Simulation summary

PET-OMAD-S (machine-learned potential) predicts that TiRh5 (space group Cmmm) has a volume of 13.6 Å³/atom. HSE gives a neutral Te-on-Br antisite in Tl5Te2Br (space group I4/mcm) (32-atom cell) a calculated widest gap near the Fermi level of 0.598 eV and a calculated gap between filled and empty levels of 0.000 eV. v2-sregTM gives a neutral Hf vacancy in Hf4NiSi (space group P4/mcc) (24-atom cell) a density of states within about 0.4 eV of the Fermi level of 0.939 states/eV per atom. HSE12s predicts that a (100) slab of Pd$_{5}$Zn$_{2}$Si (space group Pbam, no. 55) (10.7 Å film) has a density of states within about 0.2 eV of the Fermi level of 0.228 states/eV per atom. LDA predicts that a (110) slab of germanium ditelluride (GeTe$_{2}$) (space group I$\bar{4}$2d, no. 122) (8.3 Å film) has a calculated band gap of 0.18 eV. Experimentally, GeTe2 (phase not stated) has an optical gap of 0.84 eV (film, annealed at 80 °C, partly crystallised, Tauc plot). HSE predicts that a lithium-on-tin substitution (Li$_\text{Sn}$) in Ruddlesden-Popper barium orthostannate (space group I4/mmm, no. 139) (1 in 5) has a substitution energy of 6.47 eV. r²SCAN predicts that a neutral platinum-on-tellurium antisite (Pt$_\text{Te}$) in PtSeTe (space group P2$_{1}$/m, no. 11) (24-atom cell, from the pure elements) (remark: doubtful: it includes the strain energy of another functional's geometry) has a formation energy of 0.61 eV. PET-MAD-S 1.6 (machine-learned potential) predicts that a selenium-on-sulfur substitution (Se$_\text{S}$) (next to 3 Hf and 3 Sc) in Sc$_{3}$HfC$_{2}$S$_{2}$ (space group P3m1, no. 156) (1 in 8) has a substitution energy of 0.81 eV. HSEsol predicts that the (001) surface of Cs2Po5 (space group C2/m) (10.6 Å film) has a calculated band gap of 0.69 eV. GGA-PBEsol predicts that a germanium-on-tin substitution (Ge$_\text{Sn}$) in Ti$_{3}$Sn (space group Pm$\bar{3}$m, no. 221) (1 in 8) has a substitution energy of -0.51 eV. HSE gives a neutral oxygen vacancy defect (v$_\text{O}$) (site 2 of 2) in La$_{2}$RuIrP$_{2}$O$_{2}$ (space group P$\bar{4}$m2, no. 115) (32-atom cell) a density of states within about 0.4 eV of the Fermi level of 0.203 states/eV per atom. r²SCAN predicts that P substituting for Se (3-fold site) in RbTlCdSe2 (space group C2/m) (1 in 12) has a lattice constant a of 17.77 Å, a lattice constant b of 4.451 Å, a lattice constant c of 9.875 Å, a mean distance from the doped site to its 3 nearest neighbours of 2.639 Å and a change in volume per atom of -0.986 %.